Computed values

Task: estimate the DFT (r2SCAN) result for Sc3Hf3FeTe2 [Amm2].
Answer: nearest neighbours (Hf–Fe) 2.56 Å, nearest neighbours (Sc–Fe) 2.92 Å and nearest neighbours (Sc–Te) 3.00 Å

Task: estimate the DFT (r2SCAN) result for SrAu2Al5 [Immm].
Answer: nearest neighbours (Au–Al) 2.48 Å and nearest neighbours (Sr–Au) 3.29 Å

Task: estimate the r²SCAN+rVV10 result for Tl3Mn2ScTe6 [C2/m].
Answer: nearest neighbours (Mn–Te) 2.85 Å, nearest neighbours (Sc–Te) 2.91 Å and nearest neighbours (Tl–Te) 3.30 Å

Task: estimate the DFT (r2SCAN) result for NbCoB [P21/m].
Answer: nearest neighbours (Co–B) 2.09 Å and nearest neighbours (Nb–B) 2.41 Å

Q: What does r²SCAN+rVV10 give for trifluorophosphine oxide (POF3) [P-3m1]?
A: The nearest neighbours (P–O) is 1.45 Å and the nearest neighbours (P–F) is 1.52 Å.

Q: What does DFT (r2SCAN) give for Nb8Co2RhSb4 [I-42m]?
A: The nearest neighbours (Co–Co) is 2.47 Å, the nearest neighbours (Rh–Sb) is 2.58 Å and the nearest neighbours (Nb–Co) is 2.59 Å.

Task: estimate the DFT (r2SCAN) result for ordered Hf0.25Ti0.75P [P3m1].
Answer: nearest neighbours (Ti–P) 2.44 Å and nearest neighbours (Hf–P) 2.55 Å

Task: estimate the DFT (r2SCAN) result for BaY5Zn6 [Cmmm].
Answer: nearest neighbours (Y–Zn) 2.99 Å and nearest neighbours (Ba–Zn) 3.25 Å

Q: What does r²SCAN+U give for CrPu(BO3)2 [R-3]?
A: The nearest neighbours (B–O) is 1.38 Å, the nearest neighbours (Cr–O) is 2.00 Å and the nearest neighbours (Pu–O) is 2.40 Å.

Q: What does DFT (r2SCAN) give for AgAuSe [C2/m]?
A: The nearest neighbours (Au–Se) is 2.46 Å and the nearest neighbours (Ag–Se) is 2.69 Å.

Q: What does r²SCAN+U+rVV10 give for CsMnPuI6 [P312]?
A: The nearest neighbours (Mn–I) is 2.93 Å, the nearest neighbours (Pu–I) is 3.10 Å and the nearest neighbours (Cs–I) is 3.77 Å.

Q: What does r²SCAN+U give for InCr(BF4)2 [C2/m]?
A: The nearest neighbours (B–F) is 1.38 Å, the nearest neighbours (Cr–F) is 2.20 Å and the nearest neighbours (In–F) is 2.62 Å.

Task: estimate the r²SCAN+rVV10 result for BaAg2GeTe3S [P1].
Answer: nearest neighbours (Ge–S) 2.22 Å, nearest neighbours (Ag–S) 2.55 Å, nearest neighbours (Ge–Te) 2.59 Å and nearest neighbours (Ba–S) 3.20 Å

Task: estimate the r²SCAN+U result for AcV3(BO3)4 [R3].
Answer: nearest neighbours (B–O) 1.35 Å, nearest neighbours (V–O) 1.92 Å and nearest neighbours (Ac–O) 2.49 Å

Task: estimate the DFT (r2SCAN) result for AcSb5O12 [R-3m].
Answer: nearest neighbours (Sb–O) 1.97 Å and nearest neighbours (Ac–O) 2.72 Å

Q: What does DFT (r2SCAN) give for ZrTi2 [Cmcm]?
A: The nearest neighbours (Zr–Ti) is 2.97 Å and the nearest neighbours (Ti–Ti) is 2.99 Å.